crystal  space group  case  functional  result
Sr2ZnSi2O7  P-421m  -  DFT (r2SCAN)  volume 13.8 Å3/atom
3R-CuInO2  -  -  the study of doping limits (r2SCAN, against HSE06's band edges)  E_pin(p-type) − E_VBM -0.41 eV
ScHfO3(OH)  P21/c  -  DFT (r2SCAN)  volume 10.0 Å3/atom
CuHgZnAlTe4 (2 1 0) surface  Pc  -  r2SCAN+rVV10  E_surf 0.40 J m-2
NaBr  F-43m  -  r2SCAN+rVV10  net magnetic moment μ 0.00 μB per atom
Li13Nb16O32  P-3m1  -  DFT (r2SCAN)  volume 10.1 Å3/atom
AlTaO4  C2/m  (001) surface  band alignment (HSE06, as a correction to r2SCAN)  HSE06 limiting barrier height for carriers from cubic SiC at the most stable facet 1.72 eV
Zn15Hf16RuO48  P1  (1-10) surface  DFT (r2SCAN)  E_surf 1.58 J m-2